formula	space group	case	experiment	theory	remark	calculated Eg [eV]
α-tungsten hexachloride	-	under 6 GPa	-	HSE06+D3	-	2.21
orthorhombic niobium monoselenide	Cmcm	-	-	SCAN	-	0.00
monoclinic RbCdInI4Br2	C2	+0.75% biaxial strain parallel to (001)	-	vdW-DF2	doubtful: it relaxed to a cell whose proportions differ from the given one's by over 8%	1.20
monoclinic SiH2Br2	C2/c	under 6 GPa	-	HISS	-	6.28
rhombohedral Co4Al3Si	R3	under +5.4% shear between [1-100] and [0001]	-	DFT-PBEsol	-	0.00
SrGeCl6	R-3m	-	-	SOGGA	doubtful: it relaxed to a cell whose proportions differ from the given one's by over 8%	1.89
orthorhombic Sr4Cu6AlGa	Fmm2	-	-	DFT-PBEsol	-	0.00
rhombohedral Y3TiO6	R3	-	-	DFT-PBEsol	-	0.00
La3CuHfSe7	P63	-	-	r2SCANh	-	2.71
hexagonal Ba4Ta2O9	P6_3/m	uniaxial strain ε = -2.4% along [1-100]	-	DFT-HSE06	-	5.53
orthorhombic B4N3Sb	Amm2	lattice parameters set to B4N3As values	-	HSE03	-	0.00
SnSiO3	P2/c	-	-	DFT-r2SCAN	-	2.83
monoclinic Ti8CdCu3	C2/m	uniaxial strain ε = -1.2% along [001]	-	DFT-PBEsol	-	0.00
laitakarite (Bi4Se3)	-	uniaxial strain ε = -2.4% along [0001]	-	HSEsol	-	0.00
cubic lead(II) oxide	Fm-3m	-	PbO (phase not stated): band gap 2.8 eV	vdW-DF2	doubtful: so small a gap may close between the k-points	0.04
orthorhombic Rb2MnBr4	Fmmm	uniaxial strain ε = +2% along [001]	-	BLYP	-	2.17
triclinic C4H8N2O2Se	P-1	uniaxial strain ε = -3% along [010]	-	rVV10	-	2.10
tetragonal ordered In0.6Ga0.4As	P4/mmm	-	-	DFT-r2SCAN	-	0.00
tetragonal Lu2SnO	P4/nmm	lattice parameters set to La2SnO values	-	DFT-HSE06	-	0.00
orthorhombic RbInTe	Cmcm	-	-	DFT-r2SCAN	-	0.00
monoclinic InGaAl4P2As4	C2/m	-	-	DFT-PBEsol	-	0.00
trigonal Fe7GaAl4	P-3m1	-	-	DFT-HSE06	-	0.00
MnAgIn2Te4	I-42m	-1.5% biaxial strain in the (001) plane	-	DFT-HSE06	-	0.00
orthorhombic FeP3O7	C222_1	-	-	HSE12	not the ground state; doubtful	0.00
tetragonal Sc6Cu2Ga3Sn	I4mm	-	-	DFT-PBEsol	-	0.00
monoclinic SbOBr3	C2/m	-	-	HSE06+D3(BJ)	-	1.59
cubic SrCaZrVO6	F-43m	-	-	DFT-r2SCAN	-	0.00
Rn	Fm-3m	started as fcc	-	rVV10	-	4.30
orthorhombic CuNiO2	Pmmm	uniaxial strain ε = -1% along [010]	CuNiO2 (phase not stated): band gap 2.4 eV (sol-gel film, grain size 115 nm)	DFT-r2SCAN	-	0.00
monoclinic C20H8S2	P2_1/c	under 4.5 GPa	-	DD-r2SCANH	-	2.90
trigonal AgLi2IrH6	P-3m1	-0.5% biaxial strain parallel to (0001)	-	HSEsol	-	2.89
monoclinic CuAgBiF8	Cm	uniaxial strain ε = -1.5% along [100]	-	DFT-r2SCAN	doubtful: the gap is so narrow that the bands may be crossed or inverted	0.09